According to r2SCAN molecular dynamics, one impact of a neutral 25 eV Ar atom on Si(100)-2×1 fully covered by H-Si-Si-H dimers (incident along the normal, aimed at a point 0.1 Å from the middle of the widest gap between the top atoms, on a line that passes 1.91 Å from Si 1.2 Å below the top and 0.15 Å from Si 2.5 Å below the top, slab at 0 K) (remark: one trajectory, not a mean) has a distance of closest approach between the projectile and any H atom of 2.74 Å, a distance of closest approach between the projectile and any Si atom of 1.60 Å, a highest single-atom silicon recoil energy in the target of 12.08 eV and a highest single-atom hydrogen recoil energy in the target of 0.16 eV.
At the r2SCAN molecular dynamics level, one impact of a neutral 50 eV Ar atom on non-crystalline SiO2 having 1.4 free OH groups per nm² of surface (incident at 30° from the normal, on a line that passes 1.84 Å from O 1.0 Å below the top and 1.53 Å from O 2.8 Å below the top, slab at 0 K) (remark: one trajectory, not a mean; a learned potential made the glass) shows a distance of closest approach between the projectile and any H atom of 2.70 Å, a distance of closest approach between the projectile and any O atom of 1.63 Å, a distance of closest approach between the projectile and any Si atom of 1.83 Å, a highest single-atom oxygen recoil energy in the target of 8.62 eV, a highest single-atom silicon recoil energy in the target of 1.63 eV and a highest single-atom hydrogen recoil energy in the target of 0.17 eV.